La2YTa2NbO12 (C2/c) by HSEsol (remark: without LO-TO splitting) → highest Γ-point phonon frequency 827 1/cm
Ti5ON4 (I4/m) by PBEsol with the coupling to phonons → Sommerfeld constant γ 13.57 mJ/(mol K²)
Li3Ti5Co3Ni2Ge5 (I-4m2) by DFT (r2SCAN) → K_0 153 GPa
TiSi39C40 (Pm), (010) surface by DFT (r2SCAN) → surface energy γ 2.8 J m⁻²